At the r²SCAN level, Ag3Au4Ge (space group I4/mmm) shows an E_f of 0.02 eV/atom. According to r2SCAN+rVV10, C13H14N2O2 (space group P-1) has an electron effective mass m* of 3.30 m₀. According to r²SCAN, PdRhF6 (space group P21/c) has a VB1–VB2 splitting in the spin channel of the VBM of 0.04 eV. At the HSE06 level, Cd3AsBrCl2 (space group Pm) shows a calculated minimum direct energy gap of 1.72 eV and a calculated band gap with SOC of 1.72 eV. According to r2SCAN+U, AgV(SO4)2 (space group C2/m) has a magnetic moment per atom of 0.17 μ_B/atom. According to r2SCAN+U, Li2MnGeO4 (space group Pmn2_1) has a max. atomic-sphere spin moment m_s of 4.07 μ_B and a relative energy of the lowest-lying non-altermagnetic spin structure (lowest altermagnet taken as zero) of -2.6 meV per magnetic atom. According to r²SCAN, Ce6Ru2Hg (space group C2/m) has a DOS at E_F of 1.58 per eV per atom. At the r2SCAN+rVV10 level, (H3O)Na3(UO2)2(SeO3)4·H2O (space group P-1) shows a G-modulus of 15.8 GPa, a modulus of elasticity in tension of 40.6 GPa, a Poisson's coefficient ν of 0.29, a density of 4.53 g cm⁻³, an incompressibility K of 30.4 GPa and a universal anisotropy of 1.3. At the r²SCAN level, TaNb2Fe5B2 (space group P4/mbm) shows a magnetization of 0.038 T and a degree of spin polarisation at the Fermi energy of 6 %. According to r²SCAN, CaLaF5 (space group C2/c) has an E_hull of 142 meV per atom, a cohesive energy E_c of 5.74 eV/atom and a density of 4.60 g cm⁻³. At the r²SCAN level, Y2Ni4RhGe3 (space group P-4m2) shows an interband imaginary permittivity ε″ at 0.5 eV of 74, an interband imaginary permittivity ε″ at 0.75 eV of 38, an interband imaginary permittivity ε″ at 1 eV of 33, an interband imaginary permittivity ε″ at 1.25 eV of 23, an interband imaginary permittivity ε″ at 1.5 eV of 20 and an interband imaginary permittivity ε″ at 2 eV of 17. At the r²SCAN level, LaRh2IrB (space group P4/mmm) shows a total spin magnetization with SOC of 0.00 μB per formula unit.